Formula	Case	Theory	Cell length a [Å]	Average bond length at the dopant site (8 nearest neighbors) [Å]	Volumetric strain based on volume per atom [%]
AlCu$_2$Mn Heusler alloy	Si-on-Al substitution, 25% Si doping	DFT (r2SCAN)	5.884	2.501	-1.078